amorphous InGaZnO4 quenched at 270 K/ps, O atom (bonded to 3 In; 2.98 Å from the defect) at an O vacancy (charge 0; the missing O was bonded to 2 In and 2 Zn; nearest metals Zn at 1.5 Å, Zn at 1.9 Å, In at 1.9 Å, In at 2.4 Å and Ga at 3.5 Å) | HSE06 on r2SCAN geometries (remark: such values missed their lab check; a learned potential made the glass) | quadrupole coupling C_Q of ¹⁷O: 6.81 MHz